C10H8O2 (space group P-1, No. 2) was studied in r2SCAN with spin–orbit coupling, where its valence spin splitting equals 0.00 meV, its valence spin splitting coefficient α equals 0.00 eV Å, its conduction spin splitting equals 0.00 meV and its conduction spin splitting coefficient α equals 0.00 eV Å.
TaRhAu (space group Imm2, No. 44) was studied in DFT-r2SCAN, where its reflectance (450 nm) equals 54 %, its reflectance (550 nm) equals 52 %, its reflectance (633 nm) equals 46 % and its reflectance (650 nm) equals 45 %.
Sc2RhAg (space group Fm-3m) was studied in DFT-r2SCAN, where its wavelength (dip in reflectance) equals 490 nm and its reflectance (dip in reflectance) equals 29 %.
Within r2SCAN+rVV10, YSbAs2 (space group Pm, No. 6) is found to have a nearest neighbours (Sb–As) of 2.70 Å and a nearest neighbours (Y–As) of 2.91 Å.
The 121Sb Mössbauer spectrum of Zr5Sb3 (space group Pnma, No. 62) was studied in DFT-r2SCAN, where its mean isomer shift against InSb equals 2.13 mm/s.
Ti3SbN (space group C2/m) was studied in DFT-r2SCAN, where its reflectance (450 nm) equals 50 %, its reflectance (550 nm) equals 54 %, its reflectance (633 nm) equals 55 % and its reflectance (650 nm) equals 55 %.
KCu4MgV3O13 (space group P21/m, No. 11) was studied in r2SCAN+U, where its electrons per atom (filled shells, K 3p) equals 6.0, its band centre from the valence band top (filled shells, K 3p) equals -11.36 eV, its electrons per atom (filled shells, Cu 3d) equals 9.2, its band centre from the valence band top (filled shells, Cu 3d) equals -3.30 eV, its electrons per atom (filled shells, V 3d) equals 2.9 and its band centre from the valence band top (filled shells, V 3d) equals -3.45 eV.
Within DFT-r2SCAN, NbVFe2Sb2 (space group Pm, No. 6) is found to have a bulk over shear modulus of 1.72, a longitudinal sound speed of 5.16 km/s, a transverse sound speed of 2.95 km/s, a mean sound speed of 3.28 km/s, a Debye temperature of 381 K and a minimum lattice thermal conductivity of 0.94 W/(m K).
Within DFT-r2SCAN, C49 TiSi2 (space group Cmcm, No. 63) is found to have a states at the Fermi level of 0.24 per eV per atom.
Y7PBr12 (space group R-3, No. 148) was studied in r2SCAN+rVV10, where its mean Bader basin volume (Y) equals 16.2 Å³, its mean Bader basin volume (P) equals 30.9 Å³ and its mean Bader basin volume (Br) equals 36.5 Å³.
Ti2WSi6 (space group C222) was studied in DFT-r2SCAN, where its bulk modulus equals 178 GPa.
Rh2AgSn4 (space group R-3m, No. 166) was studied in DFT-r2SCAN, where its shear modulus equals 33.0 GPa, its Young's modulus equals 88.9 GPa, its Poisson ratio equals 0.35, its density equals 8.82 g/cm³, its hydrostatic bulk modulus equals 96.8 GPa and its universal anisotropy index equals 0.47.
Within DFT-r2SCAN, La2Pt8As (space group Amm2) is found to have a states at the Fermi level of 0.41 per eV per atom.
Within DFT-r2SCAN, LaAu4Ge2 (space group P42/mnm, No. 136) is found to have a reflectance (450 nm) of 54 %, a reflectance (550 nm) of 60 %, a reflectance (633 nm) of 60 % and a reflectance (650 nm) of 60 %.
CaPtZn3 (space group Cmcm, No. 63) was studied in DFT-r2SCAN, where its permittivity at 633 nm (ε1) equals -19 and its permittivity at 633 nm (ε2) equals 16.
Sc6Te2S (space group C2/m, No. 12) was studied in DFT-r2SCAN, where its resistivity times mean free path along worst axis equals 60.5 ×10⁻¹⁶ Ω m².